First-principles data

ordered Ga0.5Al0.5As (No. 115), +1.8% shear deformation between [100] and [001] | DFT-PBEsol | electron effective mass: 0.07 m0
GaAl3N3As (No. 156) | DFT-PBEsol | V/N: 13 Å³/atom